Calculated properties

compound	space group	case	functional	remark	result
bare Mo(110)	-	C atom (in C2H6N; bonded to 3 H and N; one of 4 alike) of the adsorbed product of the step Ti(NMe2)3* → Ti(NMe2)2* + NMe2* (earlier: Ti(NMe2)4 dissociates at its bond to NMe2), coverage 0.89 per nm²	PBEsol ΔSCF on r²SCAN+rVV10 geometries	its lab check passed, but had no case like this; the product may have lower forms	core-level C 1s binding energy (from the Fermi level, calibrated to one measured line) 285.41 eV
Ta2N	P-31m	Cr diffusion by exchange with a vacancy, on Ta's site, paired with a vacancy of Ta, rich limits set by the pure elements or spontaneous vacancies, ignoring other compounds	RPBE on r²SCAN geometries	the same calculation in r2SCAN missed its lab check; diffusion in real samples may be far faster	activation energy of diffusion with equilibrium vacancies (Ta-rich) 4.79 eV; activation energy of diffusion with equilibrium vacancies (N-rich) 3.61 eV
Al–As bond cleavage in AlCl2(H2O)-AsH2 (a cluster model of AlAs) by OH⁻ in aqueous solution	-	3 further explicit waters, etchant at 1 mol/L, hydrolysis	ωB97M-V/SMD//B3LYP-D4	this method missed its lab check; the metal has fewer neighbors than in many solids, so may react far more easily than its film; the metal may hold too few waters; ωB97M-V's barriers on metals are below measured ones	gas-phase electronic part of the Gibbs energy barrier at 25 °C 110.6 kJ/mol; continuum solvation part of the Gibbs energy barrier at 25 °C -69.7 kJ/mol; zero-point part of the Gibbs energy barrier at 25 °C -4.6 kJ/mol; thermal enthalpy part of the Gibbs energy barrier at 25 °C -0.8 kJ/mol; entropic (-TΔS) part of the Gibbs energy barrier at 25 °C 0.7 kJ/mol
H loss from SiHCl3* to form SiCl3* and H* on the Si-terminated (111) facet of C54-type TiSi2 already bearing 5.9 I adatoms per nm²	-	1.36 nm² cell	optB88-vdW//rev-vdW-DF2	the same calculation in rev-vdW-DF2 missed its lab check on clean surfaces' barriers; the layer has a lower arrangement that the search missed; the barrier may be too high, as the path starts above the reactants' lowest state; the surface itself rearranges; the layer rearranges into a higher form than its reference, and a lower one may exist	activation barrier from the adsorbed reactant 1.61 eV; energy of the transition state relative to the gas-phase reactant 1.09 eV
wurtzite GaN	P6_3mc	Be–Sc complex (Be_Ga–Sc_Ga), charge 0, Cs symmetry, local vibrational mode: the highest of 5	r²SCAN	-	harmonic wavenumber 803 cm-1; harmonic wavenumber (¹⁵N in place of ¹⁴N at an N 1.67 Å from the defect's Be) 799 cm-1
pristine (-111) facet of m-ZrO2	-	Si atom (bonded to 3 H and Si) of intact adsorbed Si2H6, coverage 0.75 per nm²	PBEsol ΔSCF on r²SCAN+rVV10 geometries	its lab check passed, but had no case like this; at best metastable, as a reacted form is lower	core-level Si 2p3/2 binding energy (from the vacuum level of the adsorbate-free surface, calibrated to one measured line) 104.72 eV
a Si dangling bond (backed by three Si) with added OH near the interface of Al2O3 on Si(001)	-	0.6 Å into the Si from interface 2, the lower (001) face of Si against Al2O3	HSE06	one site in one model; the site was built around H, so may be tight; a lower structure may be missing; its depth differs with its charge; not checked against measurements	passivation reaction energy (negative if exothermic) exchanging atoms with O2 molecules and H2 molecules (Fermi level at mid-gap of Si) -4.43 eV; passivation reaction energy (negative if exothermic) from H2O, releasing 1/2 H2 (Fermi level at mid-gap of Si) -1.82 eV
bixbyite In2O3	Ia-3	Ga–Mo complex (Ga_In–Mo_In), charge +2, spin 1/2, on the In site with 6 O at a mean 2.19 Å and the In site with 6 O at a mean 2.19 Å, about C1 symmetry, nucleus: In with 6 O at 2.12 to 2.29 Å, 3.38 Å from the atom with the most spin	r²SCAN on HSE06 geometries	the isotropic part lacks core polarization	isotropic ¹¹⁵In hyperfine coupling a 257 MHz; axial ¹¹⁵In hyperfine coupling b (A∥ = a + 2b) 4.77 MHz
oxygen vacancy in 1:1:1 amorphous In-Ga-Sn oxide (In:Ga:Sn cation ratio)	-	mean over sites	HISS	a learned potential made the glass; leaves out levels buried in the valence band, so may be too shallow; some of its traps are shallow in r2SCAN, and may ionise in a larger cell	filled Kohn-Sham defect level relative to the conduction band minimum (charge 0) -1.82 eV
rearranged model of free-OH-bearing amorphous SiO2 with HF adsorbed at an areal density of 1.4 nm⁻²	-	1.45 nm² cell	r²SCAN+rVV10	a rebuilt layer, which a real surface needn't reach; one patch of a glass that a learned potential made	highest occupied level of the slab's upper half (relative to vacuum) -8.37 eV; lowest unoccupied level of the slab's upper half (relative to vacuum) -1.95 eV
individual platinum atom adsorbed on the (100) surface of copper under an equibiaxial compressive strain of 1.5%	-	-	RPBE	not checked against measurements	hopping diffusion barrier in the easiest direction 0.868 eV; barrier for exchange with a surface atom 0.854 eV
Zr/Al(110) (single adatom)	-	-	transition-state theory on r²SCAN+rVV10	this method missed its lab check on barriers; the adatom is metastable, as it's lower once it enters or rearranges the surface; the prefactor is assumed, and may be tenfold off	rate per path of exchange with a surface atom (25 °C) 1.4e+09 s⁻¹; rate per path of exchange with a surface atom (100 °C) 6.8e+09 s⁻¹; rate per path of exchange with a surface atom (250 °C) 4e+10 s⁻¹; rate per path of exchange with a surface atom (400 °C) 1.1e+11 s⁻¹
amorphous InGaZnO4 with 6.9 OH per nm²	-	band of the antisymmetric C-H stretch of CH3 bonded to Si (6 modes per cell) at the reacting site after the step O-H* + SiMe3(NMe2) → O-SiMe3* + HNMe2, 1.2 nm² cell	r²SCAN+rVV10	such values missed their lab check in r2SCAN+rVV10; one small patch, and a learned potential made the glass; the product may have lower forms	harmonic wavenumber (intensity-weighted mean) 3089 cm-1; anharmonic wavenumber (Morse estimate) 2962 cm-1; harmonic wavenumber with D in place of H 2285 cm-1
non-crystalline In–Ga–Zn oxide with [In]:[Ga]:[Zn] = 1:2:1	-	O atom (bonded to 2 In and 2 Ga at 1.92 to 2.52 Å), defect-free, quenched sample 8	r²SCAN	such values missed their lab check; a learned potential made the glass	quadrupole coupling C_Q of ¹⁷O -4.02 MHz; field-gradient asymmetry η 0.79
ferroelectric orthorhombic HfO2	-	C–La complex (C_O–La_Hf), charge -1, at a 4-fold site of O, C1 symmetry, local vibrational mode: the only one, an asymmetric Hf-C-Hf stretch	HSE06 at r²SCAN's lattice	its lab check passed, but had no case like this	harmonic wavenumber 882 cm-1
transition state of the gas-phase ligand exchange Rh(Me-amd)(CO)2 + AlCl3 → RhCl(CO)2 + Al(Me-amd)Cl2	-	singlet path, step 1 of 2; Me-amd: N,N'-dimethylacetamidinate	ωB97X-D3(BJ)	-	Al-N distance (bond that the reaction forms) 1.89 Å; Al-N Mayer bond order (bond that the reaction forms) 0.71
single In adatom on Si(100)-(2×1), with one OH and one H on each dimer, and every OH on the same side of the row	-	-	transition-state theory on rev-vdW-DF2 with r²SCAN+rVV10's prefactor	the same calculation in r2SCAN+rVV10 missed its lab check on barriers	rate per path of hopping in the second easiest direction (25 °C) 170 s⁻¹; rate per path of hopping in the second easiest direction (100 °C) 16000 s⁻¹; rate per path of hopping in the second easiest direction (250 °C) 2.9e+06 s⁻¹; rate per path of hopping in the second easiest direction (400 °C) 5.3e+07 s⁻¹
4H-SiC	-	N–N complex (N_C–N_C), 4H polytype, charge 0, on the C site with 4 Si at 1.89 Å and the C site with 4 Si at 1.88 to 1.90 Å, atom: Si with 2 C at 1.84 Å, 1 N at 1.86 Å and 3 Si at 2.40 to 2.58 Å, 1.9 Å from the defect	r²SCAN ΔSCF	such values missed their lab check; the frozen core may make Si's shifts 10 to 20% too large	core-level Si 2p binding-energy shift (relative to the same site in the perfect crystal) -0.35 eV; core-level Si 2p binding-energy shift (relative to the mean over Si's sites in the perfect crystal) -0.36 eV; initial-state part of the Si 2p shift (relative to the same site in the perfect crystal) -0.02 eV; final-state (screening) part of the Si 2p shift (relative to the same site in the perfect crystal) -0.33 eV
AlN	P6_3mc	cleavage along a (10-10) plane doped with Si at N sites, wurtzite structure, 1.62 Si per nm² or 1 per 4 primitive cells of the plane, neutral cell, cut between atomic planes 1.79 Å apart, with Al and N outermost on both sides	PBEsol on rescaled r²SCAN geometries	not checked against measurements	change in the rigid work of separation per Si atom (from the pure crystal's) -2.98 eV; peak traction (in rigid separation, estimated at r2SCAN's peak opening) 37.7 GPa; relative change in the peak traction (from the pure crystal's, estimated at r2SCAN's peak opening) -10.5 %
TaC	Fm-3m	interstitial Br, most stable site, Br takes a site of C and pushes that atom out, Br next to 6 C and 6 Ta, host C displaced off the lattice sites, Br taken from HBr with release of H2	r²SCAN	not checked against measurements; the small cell strains the interstitial, raising its energy	solution energy (without zero-point energy) 10.99 eV; solution energy (with zero-point energy) 11.00 eV
gas-phase protolysis Cu(dmap)2 + CH3CH(CH3)OH → Cu(CH3CH(CH3)O)(dmap) + Hdmap	-	Hdmap: 1-dimethylamino-2-propanol, dmap: 1-dimethylamino-2-propoxide	ωB97M-V//ωB97X-D3(BJ)	-	Eckart tunneling factor at the highest transition state (100 °C) 1; Eckart tunneling factor at the highest transition state (200 °C) 1; Eckart tunneling factor at the highest transition state (300 °C) 1; Eckart tunneling factor at the highest transition state (400 °C) 1
hydroxylated alpha-Al2O3(0001) (5.1 terminal and 5.1 bridging OH per nm²)	-	reaction O-H* + SiH3(NiPr2) → O-SiH3* + HNiPr2 (first ligand exchange), 1.37 nm² cell	r²SCAN+rVV10	-	Bader charge of the reacting O atom at the transition state -1.57 e; Bader charge of the reacting H atom at the transition state 0.58 e; Bader charge of the reacting Si atom at the transition state 2.93 e; Bader charge of the reacting N atom at the transition state -1.43 e
gaseous Ta(NtBu)F3	-	name: (tert-butylimido)trifluorotantalum	binary-encounter-Bethe (BEB) theory on G0W0 levels//ωB97X-D3(BJ)	not checked against measurements	total electron-impact ionization cross section at 100 eV 20.6 Å²; total electron-impact ionization cross section at 200 eV 17.2 Å²; total electron-impact ionization cross section at 500 eV 10.6 Å²; total electron-impact ionization cross section at 1000 eV 6.53 Å²
interstitial O near the interfaces of the Si(001)/SiO2/Hf0.5Zr0.5O2 stack	-	1.5 Å into the amorphous SiO2 from interface 2, the first interface of SiO2 with Hf0.5Zr0.5O2, bonded to 1 O + 1 Si at charge 0, bonded to 2 Si at charge -2	TASK	one site in one model; one charge is only metastable; the defect moves or rebonds away from this site; its depth differs with its charge; the same calculation in HSE06 missed its lab check	transition level above valence band of Si (0/-1) -0.74 eV